DFT results

Q: What does B1WC give for fcc Ar (Fm-3m) (at 4 GPa)?
A: The calculated smallest direct gap is 10.65 eV.
When Ar (solid, Fm-3m) at ambient pressure is measured, the band gap is 14.16 eV (4.2 K, exciton absorption series limit).

Task: estimate the HSE06+D3(BJ) result for C26H12Br4FeO2S12 (C2/c) (-1% biaxial strain in the (001) plane).
Answer: largest spin moment on one atom 3.987 μB